Simulation summary

We ran r2SCAN on lanthanum yttrium scandium oxide (LaY₅Sc₂O₁₂) (P1) (under 9 GPa) and found that its median of the energy distribution of optical transitions is 9.515 eV. When bismuth thallium iron oxide (BiTl₂FeO₆) (P1) (magnetic ordering: UUD) is calculated with AM05, the highest spin magnetic moment among all atomic sites is 3.639 μB and the total energy with respect to the ferromagnetically initialised state is -48.48 meV per Fe atom. We ran rMS-RPBEl on Rh₄Fe intermetallic (R3̄m) and found that its near-Fermi-level density of states (DOS, window half-width ≈ 0.2 eV) is 1.163 states/eV per atom, its near-EF spin polarization is -10.22 % and its highest spin magnetic moment among all atomic sites is 2.857 μB. We ran LDA on C31H19N3 (Cc) and found that its effective mass of electrons is 5.87 mₑ. When potassium rubidium lithium telluride (KRb₃Li₄Te₄) (I4mm) (-1.5% biaxial strain parallel to (001)) is calculated with HSE06, the average volume per atom is 31.4 Å³/atom. We ran MS2 on PdTeBr (C2/m) (remark: doubtful) and found that its harmonic average of the effective mass of holes over crystal directions is 1.159 mₑ. We ran HSE06 on titania-II and found that its computed Eg (direct) is 4.198 eV. As measured, TiO2 (anatase, I41/amd) has a smallest direct gap of 3.5 eV. We ran LDA on In₂CS (I4̄2d) and found that its harmonic average of the effective mass of holes over crystal directions is 0.187 mₑ. When Mo₃Co₄Ni₅ intermetallic (P4/mmm) is calculated with PBEsol, the theoretical density is 9.934 g/cm3, the mean nearest-neighbor separation is 2.502 angstrom, the cell parameter a is 3.551 angstrom, the lattice constant c is 10.83 angstrom and the average distance from the Mo site to its 12 nearest neighbors is 2.525 angstrom. We ran PBEsol on ScAgCr2O8 (I-4m2) (at 8 GPa) and found that its harmonic average of the effective mass of holes over crystal directions is 1.736 mₑ. We ran WC on SnCd3Se4 (I4/mmm) (-3% biaxial strain in the (001) plane) and found that its near-Fermi-level density of states (DOS, window half-width ≈ 0.2 eV) is 0.176 states/eV per atom. We ran HSE06 on Nb₁₀Sn₇ intermetallic (P3̄1m) and found that its bulk modulus K is 128 GPa.